DFT results

Within ωB97M-V//r2SCAN+rVV10, the reaction Si3H8(g) + H* → Si2H5* + SiH4(g) (exchange with a surface group; the molecule's Si atom gives one of its own H atoms to the leaving group, and takes the surface's) at a surface Si atom on Si(110)-H surface (1.25 nm² supercell) (remark: not checked against measurements) is found to have an E_ads before reaction (negative = bound) of -0.42 eV, a reaction energy after desorption of the gaseous product, relative to the separated reactants of -0.30 eV, a ΔE_rxn from the separated reactants to the adsorbed products, prior to desorption of -0.50 eV and an energy cost of desorbing the gaseous product from the surface of 0.20 eV.
The etch step (*O)3SiF + HCOOH(g) → (*O)2SiF(OCHO) + *OH (HCOOH breaking the Si-O back bond) on α-cristobalite SiO₂(101) surface with 4.9 single silanols/nm² (cell area 1.63 nm²) was studied in HSE06-D3(BJ)//r2SCAN+rVV10 with a ωB97M-V cluster correction (remark: not checked against measurements), where its adsorption energy E_ads before reaction (negative = exothermic) equals -0.68 eV and its E_rxn (product minus isolated reactants) equals 0.62 eV.